First-principles data

- La2Pd3AuAs4 [P-4m2, #115], neutral oxygen interstitial, 30-atom host supercell, chemical potentials taken from the elemental phases: r2SCAN meta-GGA formation energy E_f -2.00 eV
- U2Ru2Sn [P4/mbm, #127], zinc incorporated on the tin sublattice, substitution level 1/6: LDA+SOC (remark: doubtful: it includes the strain energy of another functional's geometry) substitution energy 0.94 eV
- GdYNb2O8 [I-4m2]: N12-SX largest local spin magnetic moment μ_spin 6.834 Bohr magnetons
- Ru5Rh (010) [Cm, #8], d_slab = 8.1 Å: r2SCAN meta-GGA average nearest-neighbor distance 2.560 Å, slab thickness between the outermost nuclei 6.596 Å, minimum distance between any two atoms 2.518 Å
- Zr2TiCu (110) [P4/mmm, #123], d_slab = 6.5 Å: r²SCAN+D3(BJ)-ATM electronic density of states near the Fermi level (within about 0.2 eV) 1.374 states/eV per atom
- L12 Fe3Ge, rhenium incorporated on the iron sublattice, Re doping level: 4.17%: HSE06 hybrid DFT electronic density of states near the Fermi level (within about 0.4 eV) 0.340 states/eV per atom, DOS spin polarization near EF -15.04 %, total spin magnetic moment of the cell 65.55 Bohr magnetons, largest local spin magnetic moment μ_spin 3.047 Bohr magnetons
- Fe5WSi4, (110) film, about 8 Å thick (on the ordered crystal's own axes), with Os for the outermost Fe: BEEF-vdW calculated band-gap energy 0.00 eV
- YScPt2 [Fm-3m, #225], hafnium incorporated on the scandium sublattice, substitution level 1/8: r²SCAN+rVV10 electronic density of states near the Fermi level (within about 0.4 eV) 0.559 states/eV per atom
- Ca2LaTaO6 [R-3, #148], zirconium incorporated on the tantalum sublattice, substitution level 1/7: DFT (PBEsol) substitution energy 1.64 eV
- CdP2 [Pna21], Fe substituting for Cd, 1 in 8: DFT-LDA total spin magnetic moment of the cell 4 Bohr magnetons, largest local spin magnetic moment μ_spin 2.959 Bohr magnetons
- InGaAlP3 [Pm, #6], germanium incorporated on the gallium sublattice (site 1 of 2), substitution level 1/4: r2SCAN meta-GGA unit-cell edge length a 6.910 Å, b lattice parameter 3.984 Å, unit-cell parameter c 9.686 Å, mean dopant–neighbour distance over the 4 closest atoms 2.445 Å, volumetric strain based on volume per atom 0.712 %
- ordered Mg2Si0.25Sn0.75 (111) [Pm-3m, #221], d_slab = 11.5 Å: WC (remark: doubtful: the gap is so narrow that the bands may be crossed or inverted) calculated band-gap energy 0.12 eV
- ordered GeS0.125Se0.375Te0.5 [Pm, #6]: DD-r²SCANH+SOC calculated largest energy gap near the Fermi level 0.697 eV, calculated HOMO-LUMO gap 0.697 eV
- Ti2GaN [R3m], (11-20) surface, 5.9 Å film: HSE06 hybrid DFT calculated band-gap energy 0.00 eV
- NiAs-type nickel(II) telluride: HISS electronic density of states near the Fermi level (within about 0.4 eV) 0.454 states/eV per atom
- K2MnI5 (100) [I4mm, #107], d_slab = 4.2 Å: vdW-DF magnetization M 0.50 Bohr magnetons per atom
- La3Ni7Cu2 [C2/m]: SevenNet-0 (machine-learned potential) wavenumber of the lowest-lying optical phonon at the Brillouin zone centre (negative if imaginary) 48.84 1/cm
- ZrSnS3Se [Imm2, #44], lead incorporated on the tin sublattice, substitution level 1/4: HSE06 hybrid DFT substitution energy 1.23 eV
- Ga4Al2PSb4As [P1, #1]: PET-OMat-S (machine-learned potential) formation energy from the elements -0.20 eV per atom
- RaMnSbF [P4/nmm]: HSE03 (remark: not the ground state) calculated band-gap energy 0.00 eV
- SrMgZn3O5 [Cm, #8]: DFT (PBEsol) (remark: doubtful: the cell and its end members may not have kept one structure) excess enthalpy over a mechanical mixture of C2/m SrMg4O5 and C2/m SrZn4O5 -13.03 meV per atom
- PtCoGe (11-20) [P3m1, #156], d_slab = 6.1 Å: BEEF-vdW (remark: doubtful: it includes the strain energy of another functional's geometry) E_surf 1.15 J/m^2
- ordered MgHf0.5Ti1.5O5 [Cm, #8], neutral oxygen vacancy defect (site 4 of 10), cell size N_atoms = 48: HSE06 hybrid DFT calculated largest energy gap near the Fermi level 3.134 eV, calculated HOMO-LUMO gap 1.384 eV
- CaSnO3 (calcium stannate), film, in (110) orientation,, around 12 Å in thickness, indices relative to the ordered structure's axes, outermost Ca exchanged for Ba: HISS (remark: doubtful: the cells may differ in a second way, such as a distortion that only some of them made, so their differences needn't come from the stated change) calculated band-gap energy 4.29 eV